trigonal TlSrGaF6 (thallium strontium gallium fluoride) (P312); r2SCAN shifted to the HSE06 gap; refractive index at long wavelengths 1.51; electronic permittivity 2.30; refractive index at 589 nm 1.53; birefringence at long wavelengths 0.014; birefringence at 589 nm 0.015; Abbe number 46
orthorhombic ZnInGaO4 (zinc indium gallium oxide) (Cmcm); r2SCAN shifted to the HSE06 gap; refractive index at long wavelengths 1.92; electronic permittivity 3.70; refractive index at 589 nm 1.97; birefringence at long wavelengths 0.044; birefringence at 589 nm 0.032; Abbe number 21; vs experiment: ZnInGaO4 (phase not stated): electronic permittivity = 3.6
tetragonal UNaCs2OF5 (I4mm); r2SCAN+U shifted to the HSE06 gap; refractive index at long wavelengths 1.57; electronic permittivity 2.47; refractive index at 589 nm 1.59; birefringence at long wavelengths 0.061; birefringence at 589 nm 0.064; Abbe number 60
Ag3SI (R3); r2SCAN shifted to the HSE06 gap; refractive index at long wavelengths 2.63; electronic permittivity 6.91; refractive index at 589 nm 2.99; birefringence at long wavelengths 0.024; birefringence at 589 nm 0.051; onset of direct absorption at 1 per μm 2.00 eV
cubic RhPS (P213); r2SCAN shifted to the HSE06 gap; refractive index at long wavelengths 3.76; electronic permittivity 14.1; refractive index at 589 nm 4.45; onset of direct absorption at 1 per μm 2.47 eV; calculated onset above band gap 0.25 eV; onset of direct absorption at 10 per μm 2.61 eV
tetragonal Cs3MoF7 (cesium molybdenum fluoride) (P4/mbm); r2SCAN+U shifted to the HSE06 gap; refractive index at long wavelengths 1.57; electronic permittivity 2.46; refractive index at 589 nm 1.58; birefringence at long wavelengths 0.016; birefringence at 589 nm 0.018; onset of direct absorption at 1 per μm 5.49 eV
monoclinic MnGa2AlS6 (manganese gallium aluminum sulfide) (C2/c); r2SCAN shifted to the HSE06 gap; refractive index at long wavelengths 2.86; electronic permittivity 8.16; refractive index at 589 nm 2.91; birefringence at long wavelengths 0.239; birefringence at 589 nm 0.608; onset of direct absorption at 1 per μm 1.02 eV
BaMn2Se3 (Cmcm); r2SCAN+rVV10 shifted to the HSE06 gap; refractive index at long wavelengths 2.55; electronic permittivity 6.50; refractive index at 589 nm 2.78; birefringence at long wavelengths 0.126; birefringence at 589 nm 0.252; onset of direct absorption at 1 per μm 2.43 eV